At the vdW-DF-cx level, Sr$_{4}$PdCu$_{3}$ [Pmm2] shows a DOS near E$_{F}$ (about ±0.2 eV) of 0.480 states/eV per atom.

According to r²SCAN+D3(BJ), CBr$_{2}$Se$_{4}$ [Pna2$_{1}$] has a wavenumber of the lowest-lying optical phonon at the Brillouin zone centre (negative if imaginary) of 17.53 cm^-1.

At the mBEEF level, CsKLaBiTe$_{4}$ [P2/m] (remark: doubtful) shows an electron band mass of 0.27 m_e.

According to PBEsol+U, BaMnOsO$_{6}$ [P312] has a largest single-site spin moment (m$_{max}$) of 3.066 μ_B.

At the PBEsol+D3 level, CaN$_{6}$ [P2$_{1}$/m] shows a cell volume per atom of 12.6 Å³ per atom.

According to mTASK, MgC$_{2}$ [P4$_{2}$/mnm] ((110) biaxial strain, ε = +1.5%) has a calculated energy band gap of 3.74 eV.

At the r²SCAN+SOC level, 1T-CrTe$_{2}$ (constrained to the NbTe$_{2}$ lattice) shows a DOS near E$_{F}$ (about ±0.2 eV) of 0.443 states/eV per atom, a largest single-site spin moment (m$_{max}$) of 3.086 μ_B and a magnitude of the largest atomic orbital magnetic moment of 0.004 μ_B.

At the rev-vdW-DF2 level, Cu2MoCl6 [R-3] (-0.75% biaxial strain in the (0001) plane) shows a cell volume per atom of 21.3 Å³ per atom.

According to MACE-MPA-0 (machine-learned potential), HfNb$_{3}$C$_{3}$Si [R3m] has a stiffness matrix element C44 of 110.6 GPa, a Poisson's ratio (Hill) of 0.295, an isotropic aggregate V$_{P}$ of 6.774 km s⁻¹, an aggregate shear-wave velocity V$_{S}$ of 3.650 km s⁻¹ and an elastic-constant Debye temperature T$_{D}$ of 515.0 K.

At the MACE-MPA-0 (machine-learned potential) level, Ba$_{2}$CaTaO$_{6}$ [C2/m] shows a wavenumber of the lowest-lying optical phonon at the Brillouin zone centre (negative if imaginary) of 18.81 cm^-1.

According to N12, ordered Ba$_{0.5}$Sr$_{0.25}$Ca$_{0.25}$Te [P2/m] has a wavenumber of the lowest-lying optical phonon at the Brillouin zone centre (negative if imaginary) of 43.37 cm^-1.

According to DFT (LDA), MgK$_{2}$SiSe$_{4}$ [I$\bar{4}$2m] has a cell volume per atom of 29.9 Å³ per atom.

According to DFT-HSE06, HfZr2PdNi3P4 [Pm] has a DOS near E$_{F}$ (about ±0.4 eV) of 0.153 states/eV per atom.

At the MACE-MPA-0 (machine-learned potential) level, PtNi$_{3}$Si$_{2}$ [P$\bar{6}$m2] shows a cell volume per atom of 12.2 Å³ per atom.

At the DFT-PBEsol level, LaVMnP2 [I-4m2] shows a mass per unit volume of 6.118 g/cc, an average nearest-neighbor distance of 2.477 Å, a lattice parameter along the a axis of 3.741 Å, a cell length c of 11.89 Å and an average La-site bond length (8 nearest neighbors) of 3.089 Å.

According to DFT-r2SCAN, RbPuCO$_{5}$ [P6$_{3}$/mmc] (remark: doubtful) has a wavenumber of the lowest-lying optical phonon at the Brillouin zone centre (negative if imaginary) of 43.09 cm^-1.